Calculated properties

r2SCAN+rVV10 gives the reaction PH3(g) → PH2* + H* (dissociative adsorption; PH2 goes to the Al rest atom and H to the Al adatom) at an adatom and the nearest rest atom (bare Al and bare Al) on Al-adatom (2 × 2) structure of the clean AlN(0001) surface (1.00 nm² cell) a saddle-point distance R(P···Al) of the bond formed in the reaction of 2.39 Å, a saddle-point distance R(H···Al) of the bond formed in the reaction of 2.09 Å, a TS bond length of the scissile P-H bond of 1.66 Å and a lower bound for the imaginary frequency ν‡ at the saddle point of 869 cm-1.